At the r2SCAN+rVV10 level, NpS₈Tl₃Tm₃ in R3̄m, rhombohedral shows a volume of 27 Å³/atom.
According to r2SCAN+rVV10, C12H10Na2O6P2 in C2/c has a field gradient Vzz (P) of 3.86 ×10²¹ V/m² and a field gradient's asymmetry (P) of 0.26.
According to HSE06, Na₃O₄Pa in Fmmm, orthorhombic has a computed band gap of 5.0 eV.
According to r2SCAN+rVV10, AuH₄I₃N in P1̄, triclinic has a field gradient Vzz (N) of 0.44 ×10²¹ V/m², a field gradient's asymmetry (N) of 0.49, a quadrupole coupling size (N) of 0.219 MHz and a highest NQR line (N) of 0.191 MHz.
At the r2SCAN+rVV10 shifted to the HSE06 gap level, Cl₆CsNa₂Sb in R3, rhombohedral shows a refractive index at 589 nm (across c) of 1.89 and a refractive index at 589 nm (along c) of 1.87.
At the r²SCAN level, CdTh2N2Se2 in P42/nmc shows a computed band gap of 2.0 eV.
According to r²SCAN, MnNTiV in I4mm, tetragonal has a mean spins with what they induce (V) of 1.54 μB and a mean spins with what they induce (Mn) of 2.2 μB.
According to r2SCAN+rVV10, NaBrO₂·3H₂O in P1̄, triclinic has an elastic constant (C44) of 12.2 GPa, an elastic constant (C55) of 9.4 GPa, an elastic constant (C66) of 11.4 GPa, an elastic constant (C14) of -0.5 GPa, an elastic constant (C15) of 2.6 GPa and an elastic constant (C16) of 2.4 GPa.